subsurface interstitial N under the Rh(100) surface, the most weakly bound atom of an adsorbed layer of 10.4 N atoms/nm² (6 per cell), with the others left on the surface, most stable site up to 2.15 Å deep by r²SCAN+rVV10 on rescaled rev-vdW-DF2 geometries (remark: the same calculation in rev-vdW-DF2 missed its lab check on pure metals; a whole plane shifted sideways, so it may depend on the slab's size; metastable, as a structure with one of the layer's atoms under the surface lies lower; reference state: metastable, as a structure with two adatoms bonded lies lower) => E − E(N on surface) 0.24 eV
subsurface N (interstitial) at stepped Mo(321), adsorbate density 10.8 N nm⁻² (6/cell), lowest-energy subsurface position of the weakest-bound atom for depths down to 2.15 Å, remaining adsorbates on the surface by r²SCAN+rVV10 on rescaled rev-vdW-DF2 geometries (remark: the same calculation in rev-vdW-DF2 missed its lab check on pure metals; metastable, as a structure with another adatom moved lies lower) => E − E(N on surface) 0.71 eV